Simulation summary

| crystal | symmetry | system | theory | result | measured |
|---|---|---|---|---|---|
| tetragonal YHfPt2 | No. 123 | - | SOGGA | average volume per atom 19 Å³/atom | - |
| monoclinic Ba2InGaO5 | No. 8 | (001) in-plane biaxial strain of +1%, no out-of-plane cell relaxation | LDA | CBM effective mass 0.30 m₀ | - |
| hexagonal VIrSi | No. 189 | - | PBEsol | net magnetization 0.4 Bohr magnetons per atom | - |
| VMnCoPt | Pmmm | - | LDA | net magnetization 0.3 Bohr magnetons per atom | - |
| cubic CsRbNaYCl6 | No. 216 | (001) in-plane biaxial strain of -0.8% | LDA | average volume per atom 27 Å³/atom | - |
| scheelite-type BaMoO4 | No. 88 | (001) in-plane biaxial strain of +3% | HSE06 | theoretical direct band gap 5.663 eV; energy difference ΔE with respect to the unstrained lattice 8.108 meV per atom; direction-averaged in-plane stress σ_ip (positive for tension) 2.577 GPa | unstrained BaMoO4 (scheelite, I41/a): optical gap 4.47 eV (powder, ball-milled 30 min at 850 rpm, crystallite size 27 nm, UV-Vis absorption) |
| cubic Li2ZnTi3O8 | No. 198 | - | rigid-ion Morse (force field) | average volume per atom 11 Å³/atom | - |
| rhombohedral In2Al5P5As2 | No. 160 | - | MACE-MPA-0 (machine-learned potential) | formation energy from the elements -0.4 eV per atom | - |
| tetragonal La4SnSe3 | No. 139 | uniaxially strained by -2.25% along [110] | r2SCAN | average volume per atom 30 Å³/atom | - |
| triclinic Li2HAsS4 | No. 1 | - | B3LYP | theoretical energy band gap 3.4 eV | - |
| cubic TaCoCu4 | No. 216 | - | r2SCAN | density of electronic states g(E) within roughly 0.2 eV on either side of the Fermi level 0.359 states/eV per atom | - |
| rhombohedral SrTiH4 | No. 166 | - | WC | density of electronic states g(E) within roughly 0.2 eV on either side of the Fermi level 0.355 states/eV per atom | - |